## HgAg<sub>2</sub>GeSSe<sub>3</sub> (space group Cm), Ga substituting for Ge (GaGe), 1 of 4 replaced
HSE06 results
remark: doubtful: it includes the strain energy of another functional's geometry
substitutional energy: -0.2 eV

## NiPt<sub>2</sub>Ru<sub>3</sub>(11-20) surface (space group P3m1), film thickness 8.1 Å
PBEsol results
surface energy σ: 2.9 J/m²